Computed values

an O vacancy with added 2 F near the interface of Si4O5N2 on Si(001), 4.7 Å into the amorphous Si4O5N2 from interface 1; r2SCAN (remark: one site in one model; its depth differs with its charge; not checked against measurements); binding energy (positive if bound) relative to 2 separate atoms of interstitial F 4.7 Å into the amorphous Si4O5N2 (Fermi level at mid-gap of Si) 5.09 eV; binding energy (positive if bound) relative to 2 separate atoms of interstitial F 4.7 Å into the amorphous Si4O5N2 (Fermi level at the CBM of Si) 4.33 eV